{"formula": "bare monoclinic HfO2(001)", "case": "surface Hf atom (bonded to 5 O, and to O of the adsorbate; 0.9 Å below the adsorbate-free surface's top heavy atom) beside reacted acetic acid (split into C2H3O (on Hf and O) and OH (on Hf)), coverage 0.95 per nm²", "xc": "HSE06 ΔSCF on r2SCAN+rVV10 geometries", "remark": "its lab check passed, but had no case like this; the surface is metastable, as it has a lower form; its calibration, in a metal, may not carry over; other products may be lower; less sure for a transition metal in a compound", "BE(Hf 4f7/2) relative to E_vac of the surface prior to adsorption (single-line experimental calibration) [eV]": 21.99}
{"formula": "(101)-oriented α-cristobalite SiO2 with a single-silanol surface concentration of 4.9 × 10¹⁴ cm⁻²", "case": "Hf atom (in C12H15HfO; bonded to O and 10 C, and to O of the surface) of the adsorbed product of the step O-Hf(MeCp)2(OMe)* + H2O + H2O → O-Hf(MeCp)2(OH)* + MeOH + H2O (earlier: Hf(MeCp)2Me(OMe) binds at O-H and loses Me as CH4), coverage 0.61 per nm²", "xc": "PBEsol ΔSCF on r2SCAN+rVV10 geometries", "remark": "its lab check passed, but had no case like this; its calibration, in a metal, may not carry over; the product may have lower forms; less sure for a transition metal in a compound", "BE(Hf 4f7/2) relative to E_vac of the surface prior to adsorption (single-line experimental calibration) [eV]": 21.67}
{"formula": "Si(100)(2×1) with 0.5 ML OH and 0.5 ML H paired on each dimer, with OH confined to one side of the row", "case": "Hf atom (bonded to 4 O, and to O of the surface) of intact adsorbed Hf(OMe)4, coverage 0.85 per nm²", "xc": "HSE06 ΔSCF on r2SCAN+rVV10 geometries", "remark": "its lab check passed, but had no case like this; its calibration, in a metal, may not carry over; less sure for a transition metal in a compound", "BE(Hf 4f7/2) relative to E_vac of the surface prior to adsorption (single-line experimental calibration) [eV]": 20.99}
{"formula": "pristine Ir(111)", "case": "Hf atom (bonded to 4 N, and to 2 Ir of the surface) of intact adsorbed Hf(NMe2)4, coverage 0.98 per nm²", "xc": "RPBE ΔSCF on r2SCAN+rVV10 geometries", "remark": "its lab check passed, but had no case like this; its calibration, in a metal, may not carry over; less sure for a transition metal in a compound", "Hf 4f7/2 XPS peak position on a Fermi-referenced binding-energy scale calibrated with one measured line [eV]": 15.01}